DFT results

monoclinic HfO2 (P21/c), F on O's site next to Y on Hf's site, charge +1, spin 1/2, on the O site with 3 Hf at a mean 2.08 Å, about C1 symmetry, nucleus: Hf with 7 O at 2.04 to 2.25 Å, 3.49 Å from the atom with the most spin by HSE06 (remark: the isotropic part lacks core polarization) => isotropic ¹⁷⁷Hf hyperfine coupling a -4.16 MHz, axial ¹⁷⁷Hf hyperfine coupling b (A∥ = a + 2b) -0.07 MHz
normal-density amorphous SiO2 generated by bond switching, one Xe atom by rev-vdW-DF2 on r2SCAN+rVV10 geometries (remark: not checked against measurements; the glass is a bond-switching model) => solution energy at the lowest site (from the free gas, negative if bound, median over 5 cells) -0.21 eV
sinoite (disilicon dinitride oxide), diffusion of interstitial Hf, path: the lowest for long-range travel along one line, charge +2 by r²SCAN (remark: the supercell may bias an open shell's anisotropy; not checked against measurements) => lowest principal value of the saddle's elastic dipole less the ground state's orientation average (positive if it expands the crystal) -2.6 eV, middle principal value of the saddle's elastic dipole less the ground state's orientation average (positive if it expands the crystal) 4.0 eV, highest principal value of the saddle's elastic dipole less the ground state's orientation average (positive if it expands the crystal) 7.3 eV
wurtzite ZnO (P63mc), Sn on Zn's site next to interstitial H, net spin 1 μB at charge +2 and 0 μB at charge +1 by HSE06 (remark: one charge is never the lowest (negative U); the pair isn't bound at some charges) => mass-weighted displacement ΔQ between the charge states (+2/+1) 2.77 amu^½ Å, largest displacement of an atom between the charge states (+2/+1) 0.32 Å
substrate-free ZrO2 film 8 cation layers thick, cut parallel to the (010) plane of the non-polar Pbcn crystal, clean slab, indexed to a 5.0 × 5.6 × 5.2 Å bulk cell by r2SCAN+rVV10 (remark: not checked against measurements; the Pbcn crystal isn't quite a minimum; it may have no barrier to the lower form; only metastable; the k-mesh can miss a band edge) => ionisation energy (mean of both faces) 4.51 eV, electron affinity (mean of both faces) 1.33 eV, computed band gap (counting any surface states) 3.19 eV
bare 4H-SiC(11-20), recoil ejection of C from the surface, momentum imparted along the outward normal to C lying 1.56 Å below the uppermost atom and held to the surface by 4 C-Si bonds, 1.07 nm² surface cell at 0 K by r²SCAN (remark: not checked against measurements) => frozen-atom removal energy (to take neutral C far away with every atom frozen) 11.81 eV
indium gallium oxide (amorphous, 1 In per 1 Ga), In atom (bonded to 5 O at 2.05 to 2.48 Å), undefected host, quenched structure no. 7 by r2SCAN with semicore states (remark: such values missed their lab check, which had only other elements; a learned potential made the glass) => quadrupole coupling C_Q of ¹¹⁵In 238 MHz
reaction [Cr(C6H4O2)(H2O)4]⁺(aq) ⇌ [Cr(C6H4O2)(OH)(H2O)3](aq) + H⁺(aq), ligand, in any protonation state: catecholate by ωB97M-V/SMD//B3LYP-D4 with no outer waters and a literature proton hydration energy (remark: this method missed its lab check; the method's mean absolute error on like measurements is 4.1 log units) => pKa at 25 °C 3.4, standard Gibbs energy of reaction at 25 °C 19.3 kJ/mol